We ran HSE06 on r2SCAN+rVV10 geometries on a free-standing (100) slab of antipolar orthorhombic (Pbca) ZrO2 with 6 cation layers (planes indexed using lattice constants 10.1, 5.3, 5.1 Å, after adsorption of 1 NH3 on each face of the 27 Å² cell) (remark: not checked against measurements; sensitive to the arrangement of H) and found that its abs. face-to-face vacuum-level offset is 0.01 eV and its ionisation energy change ΔIE from the bare film (bulk band-edge reference, two-face average) is -2.03 eV.